DFT results

When SnS (Pnma) is measured, the electron affinity is 3.65 eV (single crystal, 300 K, XPS and IPES). When the (001) surface of SnS (P4/nmm) (5.7 Å film) is calculated with LDA, the conduction band minimum below the vacuum level is 3.4 eV. In the lab, SiO2 (phase not stated) shows an electron affinity of 0.9 eV. We ran optB88-vdW on the (001) face of low cristobalite (silica) (7.0-Å-thick slab) and found that its conduction band minimum below the vacuum level is 4.2 eV. When N3WY (010) (Ama2) (21.7-Å-thick slab) is calculated with r2SCAN, the conduction band minimum below the vacuum level is 3.3 eV. We ran MS-B86bl on Au2K2Te4Th (010) (C2/m) (9.1-Å-thick slab) and found that its conduction band minimum below the vacuum level is 3.2 eV. When the (110) surface of SrHN (I4mm) (10.6 Å film) is calculated with HSE06, the conduction band minimum below the vacuum level is 1.0 eV. When the (100) surface of NaAg2Cl3 (I4/mmm) (5.8 Å film) is calculated with r²SCAN+D4, the conduction band minimum below the vacuum level is 3.5 eV. We ran r²SCAN+SOC on the (010) surface of Sr2N2Cl (C2/c) (8.1 Å film) and found that its conduction band minimum below the vacuum level is 1.3 eV. We ran r2SCAN on the (11-20) face of KPF6 (potassium hexafluorophosphate) (R-3) (7.3-Å-thick slab) and found that its conduction band minimum below the vacuum level is 1.1 eV. We ran HSE06 on a neutral vacant bismuth site in a sheet of BiSeBr (bismuth selenobromide) (cell size N_atoms = 36) (remark: doubtful) and found that its conduction band minimum below the vacuum level is 6.3 eV. When the (010) surface of PbGe2F6 (C2/m) (6.9 Å film) is calculated with HISS+SOC (remark: doubtful: the cells may differ in a second way, such as a distortion that only some of them made, so their differences needn't come from the stated change), the conduction band minimum below the vacuum level is 2.4 eV. We ran HSE06 on Ag2SiTe3 (010) (Cc) (19.9-Å-thick slab) and found that its conduction band minimum below the vacuum level is 4.1 eV. When H6OsSr2 (110) (Fm-3m) (10.7-Å-thick slab) is calculated with r²SCAN+SOC, the conduction band minimum below the vacuum level is 1.7 eV.